DFT results

1. Ga2 Mn1 in P-1, (101) surface: DFT (r2SCAN) work function Φ 4.30 eV
2. Al1 Ge3 Y2 in Pnma, (103) surface: DFT (r2SCAN) work function Φ 3.40 eV
3. orthorhombic Y2TiO5 in Pnma, (210) surface: DFT (r2SCAN) specific surface energy 0.91 J/m2
4. B2 osmium monosilicide: DFT (r2SCAN) magnetic moment 0.00 μB/atom
5. TiTa4Re11 in Pm-3m: DFT (r2SCAN) modulus of rigidity (G) 153 GPa, Young's modulus 395 GPa
6. Bi2 O5 V1 in Ama2: r2SCAN+rVV10 maximum local moment m_max 0.67 μB, magnetisation μ0M 0.04 T, FM stabilisation energy against the most favourable competing order -6 meV per magnetic atom
7. pyrite-type magnesium ditelluride: r2SCAN+rVV10 ΔE for the lowest-energy site swap of two unlike atoms 4.34 eV
8. Cd1 O5 Zn4 in I-4m2, (1110) surface: HSE06, as a correction to r2SCAN+rVV10 HSE06 E_vac − E_VBM at the most stable surface 6.74 eV, EA (HSE06) 4.81 eV
9. Bi1 In2 Se1 in P-3m1, (11-23) surface: r2SCAN+rVV10 work function Φ 4.83 eV
10. Al7 In24 N32 Sc1 in P1, (1-10) surface: DFT (r2SCAN) specific surface energy 1.56 J/m2
11. Au2 Nd1 Sn1 in P63/mmc: DFT (r2SCAN) (remark: 4f moments left out) magnetic moment 0.00 μB/atom
12. S1 Sb2 Se2 in Pnma: an optimally tuned hybrid (PBE-based) tuned short-range exact-exchange admixture 24.2 %, spatial spread of the Wannier orbital on which the hybrid functional is tuned 3.25 Å²
13. S1 Sn1 Te1 in P21/c: DFT (r2SCAN) electronic dielectric permittivity εel (r2SCAN meta-GGA) 7.36
14. Cu15Mg8Ge8MoTe32 in I-4: r2SCAN+rVV10 calculated energy gap 0.00 eV
15. diantimony triselenide (Sb2Se3) in R-3m: HSE06 with spin-orbit coupling SOC-included electronic gap at the HSE06 level 0.15 eV, E_inv (HSE06, negative for inverted bands) -0.15 eV
16. Ba1 Pt2 Sb1 Sn1 in P21/m, (100) surface: RPBE RPBE adsorption energy of H -0.12 eV, RPBE adsorption energy of S -1.28 eV, hydrogen adsorption energy minus sulfur adsorption energy calculated with the RPBE functional 1.16 eV
17. LiRhIn2 in Fm-3m, (210) surface: DFT (r2SCAN) specific surface energy 1.10 J/m2
18. K1 N2 W1 in I-42d, (101) surface: r2SCAN+rVV10 specific surface energy 0.56 J/m2
19. S3 Sc5 in Pnma: DFT (r2SCAN) E_form -1.40 eV/atom
20. Cu2 Mg1 Sn1 Te4 in I-42m: NEVPT2 ligand-field excitation energy to the ⁴T_1(F) state of cobalt(II) 0.721 eV, Co²⁺ ⁴T_1(P) band position 2.28 eV
21. A15 Nb3Ir, (321) surface: r2SCAN+rVV10 work function Φ 3.96 eV
22. Ag2InGaO4 in P2/m, (11-1) surface: DFT (r2SCAN) ionization potential 5.42 eV
23. Be2 Se1 Te1 in I-42d: HSE06 with spin-orbit coupling calculated energy gap 2.72 eV
24. Cd1 Cu2 Se4 Si1 in Pmn21: derived from a search for surface states (r2SCAN) bulk bandgap retention at the surface with a semilocal functional 100 %